Si(111) with one H on each top Si atom, etch step (*Si)2SiF2 + HF(g) + H2O(g) → (*Si)SiF3 + *SiH + H2O(g) (HF breaking the Si-Si back bond, with H2O as the proton's relay; once the site has reacted with 1 HF), surface area of 1.15 nm² per cell
functional: HSE06-D3(BJ)//r²SCAN+rVV10
remark: r2SCAN+rVV10 missed its lab check on barriers; a lower path may exist
activation barrier (from the adsorbed state): 1.60 eV
transition-state energy (relative to the separated reactants): 0.89 eV
reverse barrier (from the adsorbed products): 2.10 eV

amorphous SiO2 (4.1 OH/nm²), etch step (*O)3Si(OH) + HF(g) + H2O(g) → (*O)3SiF + H2O(g) + H2O(g) (HF replacing OH, with H2O as the proton's relay), Si site with initial Si–O bond lengths of 1.59, 1.61, 1.64 and 1.65 Å, cell area 1.45 nm²
functional: ωB97M-V//r²SCAN+rVV10 with a CCSD(T) cluster correction
remark: r2SCAN+rVV10 missed its lab check on barriers; one patch of a glass that a learned potential made; one site of one small amorphous model; the surface is metastable, as it has a lower form
activation barrier (from the adsorbed state): 1.32 eV
transition-state energy (relative to the separated reactants): 0.16 eV
reverse barrier (from an intermediate): 1.10 eV